First-principles data

Rb (elemental rubidium) in Im-3m, No. 229, (001) biaxial strain, ε∥ = +1.6%, ε⊥ = 0 by DFT (PBEsol) -> mean distance to the nearest neighbour 4.878 Å, shortest distance from Rb to its first shell of neighbours 4.878 Å, longest distance from Rb to its first shell of neighbours 4.878 Å
CaGaSiH in P3m1, No. 156, (0001) biaxial strain, ε∥ = +3%, ε⊥ = 0 by DFT (PBEsol) (remark: doubtful) -> mean distance to the nearest neighbour 2.100 Å
TaNbAg2 in P4/mmm, on the lattice of TaNbRu2 by DFT (PBEsol) -> mean distance to the nearest neighbour 2.729 Å, mean distance from the Ag site to its 13 nearest neighbours 2.873 Å
SrGaSiH in P3m1, -1% biaxial strain in the (0001) plane by DFT (PBEsol) (remark: doubtful) -> mean distance to the nearest neighbour 2.089 Å
B2NP in P3m1, No. 156, [11-20], [1-100] shear strain component = +1.8% by DFT (PBEsol) -> mean distance to the nearest neighbour 1.682 Å, shortest distance from B to its first shell of neighbours 1.591 Å, longest distance from B to its first shell of neighbours 1.755 Å
RbYS2 in R-3m, No. 166, (0001) biaxial strain, ε∥ = -3%, ε⊥ = 0 by DFT (PBEsol) -> mean distance to the nearest neighbour 2.827 Å, shortest distance from S to its first shell of neighbours 2.703 Å, longest distance from S to its first shell of neighbours 2.703 Å
TaTiC in R3m, No. 160, keeping the ZrTiC lattice by DFT (r2SCAN) -> mean distance to the nearest neighbour 2.189 Å, mean distance from the Ta site to its 3 nearest neighbours 2.210 Å
ScH2 (scandium(II) hydride) in Fm-3m, No. 225, keeping the LuH2 lattice by DFT (PBEsol) -> mean distance to the nearest neighbour 2.149 Å, mean distance from the Sc site to its 8 nearest neighbours 2.149 Å
cubic boron monoarsenide in F-43m, No. 216, +3.6% strain along the [111] axis, no transverse cell relaxation by DFT (PBEsol) -> mean distance to the nearest neighbour 2.082 Å, shortest distance from B to its first shell of neighbours 2.082 Å, longest distance from B to its first shell of neighbours 2.129 Å
SrMgSi in P-6m2, No. 187, keeping the SrAlSi lattice by DFT (PBEsol) -> mean distance to the nearest neighbour 2.757 Å, mean distance from the Mg site to its 3 nearest neighbours 2.448 Å
K3Ba in Fm-3m by DFT (PBEsol) (remark: doubtful) -> mean distance to the nearest neighbour 4.452 Å, lattice constant a 10.28 Å, mean distance from K to its 8 nearest neighbours 4.452 Å, mean distance from Ba to its 8 nearest neighbours 4.452 Å
InGaAs2 in R3m, on the lattice of InGaP2 by DFT (PBEsol) -> mean distance to the nearest neighbour 2.408 Å, mean distance from the As site to its 4 nearest neighbours 2.455 Å